First-principles data

| formula | space group | system | method | remark | result |
|---|---|---|---|---|---|
| orthorhombic HfO₂ | Pbca | window: 120 400 | r²SCAN | with a line 94% as strong at 365 cm⁻¹ | wavenumber of the most intense Raman band in the 120–400 cm⁻¹ region 305 cm⁻¹ |
| cubic CsAl₂I₆F | Pa3̄ | window: 120 400 | r²SCAN | - | wavenumber of the most intense Raman band in the 120–400 cm⁻¹ region 147 cm⁻¹; differential Raman cross-section per unit volume of the most intense peak between 120 and 400 cm⁻¹ 221.9 10⁻⁹ per cm and steradian; combined scattering efficiency of all Raman peaks from 120 to 400 cm⁻¹ (longitudinal optical phonons omitted) 239.8 10⁻⁹ per cm and steradian; integrated intensity of the strongest Raman peak between 120 and 400 cm⁻¹ relative to the whole spectrum 35 %; frequency of the highest optical mode at q = 0 neglecting LO–TO splitting 613 cm⁻¹ |
| tetragonal SeO₂ | P4₂/mbc | window: 120 400 | r²SCAN | - | wavenumber of the most intense Raman band in the 120–400 cm⁻¹ region 246 cm⁻¹; differential Raman cross-section per unit volume of the most intense peak between 120 and 400 cm⁻¹ 456.1 10⁻⁹ per cm and steradian; combined scattering efficiency of all Raman peaks from 120 to 400 cm⁻¹ (longitudinal optical phonons omitted) 1164.9 10⁻⁹ per cm and steradian; integrated intensity of the strongest Raman peak between 120 and 400 cm⁻¹ relative to the whole spectrum 16 %; frequency of the highest optical mode at q = 0 neglecting LO–TO splitting 944 cm⁻¹ |